First-principles data

dried amorphous SiO$_{2}$ substrate with exposed, strained silicon sites and 1.4 × 10¹⁴ free OH groups per cm², surface Si atom (bonded to 4 O, and to O of the adsorbate; 1.0 Å below the adsorbate-free surface's top heavy atom) beside intact adsorbed H2O2, coverage 0.69 per nm² by PBEsol ΔSCF on r2SCAN+rVV10 geometries (remark: its lab check passed, but had no case like this; one small patch, and a learned potential made the glass; the surface is metastable, as it has a lower form) -> Si 2p3/2 core-electron binding energy (CEBE) from the adsorbate-free substrate's vacuum level on a scale anchored to one measured line 109.23 eV, ΔBE(Si 2p3/2) vs. the substrate peak 0.66 eV
silicon (100) surface (2×1) whose dimers each carry one hydrogen atom and one OH group, with all the groups on the same side of the row, surface Si atom (bonded to H and 2 Si, and to C of the adsorbate; 1.4 Å below the adsorbate-free surface's top heavy atom) beside reacted C2H4 (inserted into a surface Si-Si bond), coverage 0.85 per nm² by r2SCAN ΔSCF on r2SCAN+rVV10 geometries (remark: other products may be lower) -> Si 2p3/2 core-electron binding energy (CEBE) from the adsorbate-free substrate's vacuum level on a scale anchored to one measured line 103.98 eV, ΔBE(Si 2p3/2) vs. the substrate peak 0.41 eV, initial-state term of ΔE$_{B}$(Si 2p3/2) relative to the substrate line -0.10 eV, ΔBE_final(Si 2p3/2) vs. substrate peak 0.51 eV